First-principles data

According to DFT (PBEsol), Ta4SiCN2 (Pmm2) has a density of 13.42 g/cm³, a mean nearest-neighbour distance of 2.269 Å, an a of 2.950 Å, a unit cell dimension b of 6.157 Å, a cell length c of 5.395 Å and a mean distance between the tantalum site and the 6 closest atoms of 2.336 Å.